the reaction Cu(iPr-amd)* → Cu* + iPr-amd* on Al-terminated θ-CuAl2(001) precovered with 15.9 Al per nm² (1.83 nm² cell, iPr-amd: N,N'-diisopropylacetamidinate) was studied in rev-vdW-DF2 (remark: the barrier may be too high, as the path starts above the reactants' lowest state; the saddle has no imaginary mode on a rigid slab), where its Cu-N bond length in the transition state (breaking bond) equals 2.49 Å and its E$_{ZPE}$(TS) − E$_{ZPE}$(IS) equals -0.04 eV.